DFT results

Task: estimate the DFT (r2SCAN) result for a neutral Cd interstitial in CdZn2Se3 [I-4m2] (30-atom cell, from the pure elements).
Answer: formation energy E$_{f}$ 2.9 eV

Task: estimate the M06-2X result for a Cr$_{\mathrm{i}}$ (q = 0) center in CsCr$_{5}$Se$_{8}$ (cesium chromium selenide) [C2/m, no. 12] (28-atom cell).
Answer: net spin magnetization integrated over the cell 36 μB and largest on-site spin moment 3.794 μB